DFT results

Crystal & Space group & System & Method & Remark & Conduction-band effective mass [m₀] \\
\hline
Sn$_{3}$PtS$_{7}$Se & R3m & -0.5% uniaxial strain parallel to [0001] & PBEsol & doubtful & 0.55 \\
ordered Ba$_{0.5}$Sr$_{0.5}$TiO$_{3}$ & P4/mmm & -0.5% uniaxial strain parallel to [001] & PBEsol & - & 0.56 \\
Ge3N4 & P31c & - & r2SCAN & - & 0.26 \\
Pb2HfTiO6 & Fm-3m & -1.2% uniaxial strain along [110] & mBJ & - & 1.10 \\
Cd$_{3}$SiGe$_{2}$N$_{6}$ & C2/m & - & r2SCAN & - & 0.15 \\
MgCdZnS3 & P3m1 & - & GLLB-SC & - & 0.21 \\
orthorhombic barium orthosilicate & Pnma & at 6 GPa & PBE & - & 0.63 \\
Mg$_{4}$CBr$_{4}$ & I4/mmm & - & r2SCAN & - & 0.17 \\